Computed values

When cubic intermetallic GdAg3 (Pm-3m, cubic) is calculated with r2SCAN, the modulus of elasticity in shear is 17 GPa and the Young modulus is 48 GPa.
We ran PBEsol+DMFT at 600 K, paramagnetic on monoclinic magnesium manganese chloride MgMnCl4 (P2/m, monoclinic) (double counting: following, kelvin: 600) and found that its PM-phase electronic gap within DMFT is 5.2 eV, its largest long-time local moment (z component, paramagnetic DMFT) is 4.9 μ_B and its largest equal-time local moment ⟨m_z²⟩^(1/2) from dynamical mean-field theory (DMFT) is 4.88 μ_B.
When Cs2PdI6 (I4/mmm) is calculated with PBE, the cell volume per atom is 44 Å^3/atom.
We ran r2SCAN+U+rVV10 on orthorhombic V2Rb2HCl5 (Amm2, orthorhombic) and found that its calculated minimum direct band gap is 3.04 eV.
We ran PBE on Ba2La3As4 (R-3m) (compare: mixture) and found that its PBE-optimized volume is 36.38 Å^3/atom and its GGA-PBE formation energy E_form is -1.329 eV per atom.
We ran HSE06 on orthorhombic sodium cobalt oxide Na2CoO3 (Cmc2_1, orthorhombic) and found that its E_g^HSE06 is 2.97 eV.
We ran HSE06 on Cu4TiTe4 (P-43m) and found that its calculated band gap is 1.7 eV.
We ran HSE06+D3 on rhombohedral yttrium bromide YBr3 (R-3, rhombohedral) and found that its calculated band gap is 4.9 eV.